Calculated properties

At the DD-r2SCAN level, the Be_Ga–Sn_Ga center in monoclinic gallium(III) oxide (charge-state-specific ground-state geometry) (remark: not checked against measurements) shows a (+/0) defect level above the top of the valence band of 1.63 eV, a ∂(ε(+1/0) − E_VBM)/∂P of -8 meV/GPa and a ∂(E_CBM − ε(+1/0))/∂P of 53 meV/GPa.

According to r2SCAN-D4//ωB97X-D3(BJ), the reactant complex of the gas-phase protolysis Pt(CH3)CpCl2 + HCl → PtCpCl3 + CH4 (singlet state) (remark: not checked against measurements) has a relative enthalpy at 298 K (vs. separated reactants) of -34.5 kJ mol⁻¹.

According to PW6B95-D3(BJ)//ωB97X-D3(BJ), the gas-phase oxidative addition Pt(acac)2 + N2H4 → Pt(acac)2(NH2)2 (acac: acetylacetonate) (remark: the same calculation in ωB97M-V missed its lab check on activation energies; spin-contaminated) has a 298 K activation enthalpy for the singlet channel measured from the separated-reactant asymptote of 230.9 kJ mol⁻¹.

At the r2SCAN+rVV10 level, SiHCl3 adsorbed on 4H-SiC(0001), with one H on each top Si atom (coverage 1.02 per nm², intact) shows a minimum nonbonded Cl(ads)···H(surf) distance of 3.15 angstrom, a largest change in Si-Cl bond length on adsorption of 0.001 angstrom and a largest change in Si-H bond length on adsorption of 0.001 angstrom.

According to DFT (r2SCAN), an In atom (bonded to 5 O; 3.76 Å from the defect) at interstitial H (charge -1; as H on metal; nearest metals In at 1.8 Å, In at 2.0 Å, In at 3.1 Å, In at 3.2 Å and In at 3.2 Å) in In2O3 in the amorphous phase (remark: such values missed their lab check, which had only other elements; a learned potential made the glass; usually not the lowest form at this charge; the sign means little, as η is near 1) has a C_Q(¹¹⁵In) of 268 MHz and an asymmetry parameter of the nuclear quadrupole interaction of 0.98.

According to HSE06-D3(BJ)//r2SCAN+rVV10 with a CCSD(T) cluster correction, the etch step (*O)3Si(CH3) + CF3(g) → (*O)3Si(CH2•) + CHF3(g) (CF3• taking H) on α-cristobalite SiO2(101) surface with 4.9 single silanols/nm² (computational cell spanning 1.63 nm² in the surface plane) (remark: this method missed its lab check on barriers; a barrierless path may exist; semilocal DFT tends to lower or remove radicals' barriers) has a reaction barrier measured from the adsorbed initial state of 0.68 eV, a barrier height relative to the separated reactants of 0.48 eV, a reverse barrier height measured from the adsorbed product state of 0.93 eV and an overall energy barrier (largest increase from any state to a subsequent one, including desorption) of 0.68 eV.

At the HSE06 on r2SCAN geometries level, an O atom (bonded to 3 In and 1 Zn at 1.93 to 2.55 Å) in amorphous indium gallium zinc oxide with an atomic ratio of In:Ga:Zn = 3:2:1 (defect-free, melt-quenched sample 6) (remark: such values missed their lab check; a learned potential made the glass) shows a NQCC C_Q for ¹⁷O of 3.50 MHz.

At the HSE06 ΔSCF on r2SCAN geometries level, a metal with a share of the trapped electrons at an O vacancy (charge 0) in amorphous In-Ga oxide (In:Ga = 3:1) (remark: not checked against measurements; a learned potential made the glass; most sites may ionize in a larger cell; some sites aren't minima in HSE06; some sites include a lasting rearrangement of the glass) shows an average In 3d chemical shift for indium bonded to 5 O (14 sites, relative to the mean indium binding energy in the defect-free film) of -0.40 eV.

According to optB88-vdW//rev-vdW-DF2, the reaction HCOOH* → HCO* + OH* on Ru(10-15) precovered with 5.9 C2H5 per nm² (1.35 nm² cell) (remark: the same calculation in rev-vdW-DF2 missed its lab check on clean surfaces' barriers; the layer has a lower arrangement that the search missed; the barrier may be too high, as the path starts above the reactants' lowest state; the layer rearranges into a higher form than its reference, and a lower one may exist; the search may have missed a lower arrangement of the layer; any barrier to entering the layer is left out) has a transition-state energy referenced to the vapor-phase reactant of 0.07 eV.

At the r2SCAN with half a core hole level, an O atom (neighbours Ga at 1.87 Å (which has 4 O), Zn at 2.09 Å (4 O), In at 2.15 Å (5 O), In at 2.27 Å (6 O); 2.25 Å from the defect) at an O vacancy (charge +2; the missing O was bonded to 2 In, 1 Ga and 1 Zn; nearest metals In at 2.0 Å, Zn at 2.1 Å, Ga at 2.3 Å, In at 2.8 Å and In at 2.8 Å) in InGaZnO4 (amorphous, quench rate = 3 K/ps) (remark: such values missed their lab check; a learned potential made the glass; includes a lasting rearrangement of the glass) shows a chemical shift of the O K absorption edge onset vs. the same atom with the defect absent of 0.42 eV and an O K-edge absorption centroid shift relative to the same atom without the defect of -0.11 eV.

At the r2SCAN on r2SCAN+rVV10 geometries level, a surface Si atom (bonded to Si and 2 Ge, and to In of the adsorbate; 1.9 Å below the adsorbate-free surface's top heavy atom) beside reacted InMe3 (split into CH3ClIn (with Cl from the slab, on Si) and C2H6 (with no bond to the surface)) on Si0.5Ge0.5(100)-(2×1) slab whose dimer atoms each carry one Cl (coverage 0.82 × 10¹⁴ cm⁻²) (remark: one random arrangement of the alloy; other products may be lower) shows a ground-state Bader charge of Si of 0.12 e and a Si Bader charge (core-hole state, incl. hole charge) of -0.83 e.

According to r2SCAN+rVV10 with HSE06 band edges, a vanadium-for-Mo substitution in 3R-molybdenum disulphide (remark: this method missed its lab check) has a highest thermodynamically stable charge state of 0.00 e and a minimum stable charge q_min of -1 e.